First-principles data

compound  symmetry  case  theory  result
Ir2 Pd1  I4/mmm, No. 139  -4.5% strain along the [001] axis, no transverse cell relaxation  PET-MAD-S 1.6 (machine-learned potential)  energy relative to the unstrained cell 37.95 meV/atom; uniaxial stress, positive in tension -19.70 GPa
Al4 S1 Se2 Te1  -  two-dimensional (2D) nanosheet, +1% in-plane uniaxial strain perpendicular to the shortest lattice vector  PET-OMAD-S+D3(BJ) (machine-learned potential)  energy relative to the unstrained cell 0.493 meV/atom; uniaxial stress, positive in tension 0.526 N/m
Ge2PBr  -  sheet, +1.2% biaxial strain in its plane  PBE  energy relative to the unstrained cell 1.454 meV/atom; mean in-plane stress, positive in tension 0.877 N/m
Br1 In1 O3 Sn1  Pmmm, No. 47  +0.8% equibiaxial strain in (001)  MACE-MPA-0 (machine-learned potential)  energy relative to the unstrained cell 1.562 meV/atom; mean in-plane stress, positive in tension 1.844 GPa
Ge1 Si13  Cm, No. 8  -3% equibiaxial strain in (001)  MACE-MPA-0 (machine-learned potential)  energy relative to the unstrained cell 17.77 meV/atom; mean in-plane stress, positive in tension -4.672 GPa
As3 Ga1 In3 Sb1  Pmm2, No. 25  +2% equibiaxial strain in (001)  PET-OMat-S+D3(BJ) (machine-learned potential)  energy relative to the unstrained cell 4.636 meV/atom; mean in-plane stress, positive in tension 1.283 GPa
In5GaAs6  Cm  +3.6% biaxial strain in the (001) plane  MACE-MPA-0 (machine-learned potential)  energy relative to the unstrained cell 22.91 meV/atom; mean in-plane stress, positive in tension 3.387 GPa
Bi1 I1 O1  -  two-dimensional (2D) nanosheet, uniaxial strain of +1% parallel to the shortest primitive vector  PET-OMat-S+D3(BJ) (machine-learned potential)  energy relative to the unstrained cell 0.592 meV/atom; uniaxial stress, positive in tension 0.711 N/m